According to SOGGA, AlInSb2 [Amm2] (remark: doubtful: it includes the strain energy of another functional's geometry) has a ΔE_mix vs. Cmcm InSb and Cmcm AlSb of 37.45 meV atom⁻¹.